First-principles data

We ran r²SCAN+rVV10 on orthorhombic Rb2MnVS4 (Fddd) and found that its shortest V–S bond length is 2.21 Å, its shortest Mn–S bond length is 2.34 Å and its shortest Rb–S bond length is 3.38 Å.

We ran DFT-r2SCAN on tetragonal CaY2SnN (P4/mmm) and found that its optical dielectric constant (real part, 633 nm) is 6.0 and its optical dielectric constant (imaginary part, 633 nm) is 9.0.